Simulation summary

α-cristobalite SiO2(101) with 4.9 single silanols per nm², band of the Si-O stretch of OH bonded to Si (mixed with the motion of the slab's own bonds; the higher in wavenumber of 2 such; one mode per cell) at the reacting site before the step Al-O-H* + HfCl4 → Al-O-HfCl3* + HCl (earlier: AlMe3 monomer binds at O-H and loses Me as CH4, then H2O replaces the grafted group's Me with OH, releasing CH4 (twice)), 1.6 nm² cell / DFT-PBEsol / bond length averaged over the stretching bonds: 1.623 Å